DFT results

According to PET-MAD-S 1.6 (machine-learned potential), ZnSc2ZrN4 (I-4) has an elastic constant C44 of 71.22 GPa, a Poisson's ratio (Hill average) of 0.350, a longitudinal speed of sound in a polycrystal of 6.744 km/s, a transverse speed of sound in a polycrystal of 3.243 km/s and an elastic Debye temperature of 449.8 K. At the GGA-PBEsol level, NbTiMo4 (Cmmm) shows a lowest optical phonon at the zone centre (negative if imaginary) of 192.0 cm⁻¹, an electron-phonon coupling constant λ of 0.287 and an electrons' mean free path at 300 K of 13.38 nm.